DFT results

formula  symmetry  theory  remark  result
CsAg  I41md  r2SCAN  -  volume per atom 52.6 A^3/atom
Mn2CoSi3  P21  r2SCAN  the magnetic order is undecided  maximum local magnetic moment 2.17 Bohr magnetons; net magnetization 0.69 T; absolute spin polarisation at the Fermi level 62 %; energy of the lowest non-ferromagnetic order relative to the ferromagnetic state 0.0 meV per magnetic atom